{"formula": "ordered Al0.75Ga1.25NP", "sg": "P1, no. 1", "xc": "PBEsol+D3(BJ)", "remark": "doubtful: it includes the strain energy of another functional's geometry", "mixing energy relative to Ga2NP and Al2NP in the Cm structure [meV per atom]": 16.73}